Zr6NiBi2 (#189) / r²SCAN / ħω_p (intraband, unscreened): 3.02 eV / lowest of the three principal unscreened plasma energies: 1.65 eV / first (lowest) plasmon energy: 16.72 eV / solar-weighted absorptance of an optically thick sample: 46 % / daylight transmission at 10 nm thickness: 25 % / spectral width of the hyperbolic regime: 0.00 eV
Ti4Co7Ge6 (#229) / r²SCAN / ħω_p (intraband, unscreened): 1.19 eV / first (lowest) plasmon energy: 19.17 eV / solar-weighted absorptance of an optically thick sample: 44 % / daylight transmission at 10 nm thickness: 17 % / ⟨ε2^inter⟩ (800–2500 nm): 32
Y2RuAl (P4/mmm) / r²SCAN / ħω_p (intraband, unscreened): 4.64 eV / lowest of the three principal unscreened plasma energies: 4.46 eV / first (lowest) plasmon energy: 12.75 eV / solar-weighted absorptance of an optically thick sample: 46 % / daylight transmission at 10 nm thickness: 25 % / spectral width of the hyperbolic regime: 0.00 eV
Ag3BiO4 (P-43n) / r²SCAN / ħω_p (intraband, unscreened): 2.07 eV / first (lowest) plasmon energy: 1.25 eV / transparency window width above the plasmon energy: 0.09 eV / solar-weighted absorptance of an optically thick sample: 67 % / daylight transmission at 10 nm thickness: 60 % / ⟨ε2^inter⟩ (800–2500 nm): 7.8